* bare diamond(100), with symmetric dimers (2×1), surface C atom (bonded to 3 C, and to Cl of the adsorbate; 0.1 Å above the adsorbate-free surface's top heavy atom) beside reacted BCl3 (split into BCl2 (on C) and Cl (on C)), adsorbed at a surface density of 0.99 × 10¹⁴ per cm²: r2SCAN ΔSCF on r2SCAN+rVV10 geometries (remark: its lab check passed, but had no case like this; other products may be lower) core-level C 1s binding energy (from the vacuum level of the adsorbate-free surface, calibrated to one measured line) 291.91 eV, core-level C 1s binding-energy shift (relative to the substrate's own line) 0.96 eV, initial-state part of the C 1s shift (relative to the substrate's own line) 1.13 eV, final-state (screening) part of the C 1s shift (relative to the substrate's own line) -0.17 eV
* clean TiN(100) surface, ordered monolayer of the alkyne C12H5F17 (R-C≡CH → RCC* + ½ H2, R = 1H,1H,2H,2H-perfluorodecyl): BEEF-vdW on rev-vdW-DF2 geometries (remark: this kind of calculation missed its lab check) packing density with the lowest energy per molecule (out of 2.8, 3.2 and 3.74) 3.20 molecules/nm²
* bare Si0.5Ge0.5(100), with buckled dimers (p(2×2)), etch step (*Ge)(*GeCl)(*Si)SiCl → the surface without it + SiCl2(g) (SiCl2 leaving, with its neighbour's Cl; once the site has reacted with 1 Cl2), 1.22 nm² cell: HSE06-D3(BJ)//r2SCAN+rVV10 (remark: its k-points omit Γ, so the gap may be too wide; one random arrangement of the alloy) theoretical gap of the thin slab with its surface states (before the step) 1.05 eV, highest occupied level of the slab (before the step, relative to vacuum) -5.85 eV, lowest unoccupied level of the slab (before the step, relative to vacuum) -4.80 eV
* monoclinic ZrO2 [P21/c, No. 14], In_Zr, defect charge of -1: r2SCAN + T-matrix (remark: not checked against measurements; the defect's scattering is probably a little low; a charged defect's resonance can depend on the cell's size; the host's anharmonic force constants fit less well than usual) lowest resonant phonon-scattering frequency (sharp or broad, from the scattering phase shifts) 8.6 THz
* chlorinated (-111)-oriented slab of monoclinic HfO2 with 9.2 × 10¹⁴ chlorine atoms per cm², ligand transfer Cl* + Al(CH3)3 → CH3* + AlCl(CH3)2, which hands CH3 to a top Hf atom (originally bonded to 4 O and 3 Cl), simulation cell with a 1.31 nm² cross-section parallel to the surface: rev-vdW-DF2//r2SCAN+rVV10 (remark: not checked against measurements; a far lower form of the product probably exists; includes the strain of a crowded layer) reaction energy (from the separated reactants to the separated products) 0.28 eV, reaction energy (from the separated reactants to the adsorbed products, before desorption) -0.10 eV, desorption energy of the gaseous product 0.38 eV
* a-Ga-Zn-O (cation ratio Ga:Zn = 1:2), H atom (neighbours Ga at 1.64 Å (which has 4 O), Zn at 1.73 Å (4 O); nearest O at 2.48 and 2.54 Å) at an O vacancy with one H 2.9 Å away (charge 0; as H on metal; the missing O was bonded to 1 Ga and 3 Zn; the metals nearest to the vacant site are Zn at 1.7 Å, Zn at 1.9 Å, Ga at 3.4 Å, Zn at 3.4 Å and Ga at 3.6 Å): HSE06 on r2SCAN geometries (remark: a learned potential made the glass; this form is never the stable one in HSE06) net s spin on the atom (in its PAW sphere) 0.002 electrons
* solid Ir(C5Me5)(cod), molecular crystal, P21/c symmetry, primitive-cell Z = 4, hypothetical structure with the Co analogue as template: rev-vdW-DF2 (remark: this method missed its lab check on differences between like compounds) change in zero-point energy on sublimation -2.4 kJ/mol
* the reaction RhCl3* → RhCl2* + Cl* on Si-terminated MnP-type RhSi(011) (axes b < a < c) precovered with 20.2 Rh per nm², 1.58 nm² cell: r2SCAN+rVV10//rev-vdW-DF2 (remark: the same calculation in rev-vdW-DF2 missed its lab check on clean surfaces' barriers; the saddle is mainly another motion than the bond's breaking; the clean surface's value is doubtful) energy of the transition state less that on the clean surface, both relative to the gas -2.06 eV